Simulation summary

formula & symmetry & system & method & result \\
\hline
MnCoNi2 & Pmmm & -1% uniaxial strain along [001] & AM05 & theoretical band gap 0.00 eV \\
germanium nitride & Fd-3m, no. 227 & keeping the Si₃N₄ lattice & DFT (PBE) & theoretical smallest direct gap 2.905 eV \\